DFT results

| crystal | space group | case | functional | result |
|---|---|---|---|---|
| BaPtSi3 (barium platinum silicide) | I4mm, #107 | - | r²SCAN | formation energy -0.6 eV per atom |
| KZnScTe3 (potassium zinc scandium telluride) | Cmcm, #63 | - | r2SCAN+rVV10 | bulk modulus 26 GPa |
| Zr-Cu compound Zr2Cu | C2/m, #12 | (20-1) surface plane | r²SCAN | surface energy 1.6 J/m² |
| Cd2GeSiP4 | I-4, #82 | - | the study of doping limits (r2SCAN, against HSE06's band edges) | n-type doping limit below the conduction-band bottom 0.28 eV; p-type doping limit above the valence-band top 0.03 eV; higher doping limit 0.28 eV |